Computed values

Formula & Space group & Theory & N(EF) [per eV per atom] \\
\hline
monoclinic Sr2PdRhO6 (strontium palladium rhodium oxide) & #12 & r2SCAN meta-GGA & 0.19 \\